Within DD-PBE0 on r2SCAN geometries, Sr_i in amorphous AlN (q = +2, E_F = E_g/2 above the VBM, average of the lowest-energy sites of all cells) (remark: not checked against measurements; a learned potential made the glass; the glass settled further in some cells) is found to have a dissolution energy with respect to a free Sr atom of -1.72 eV.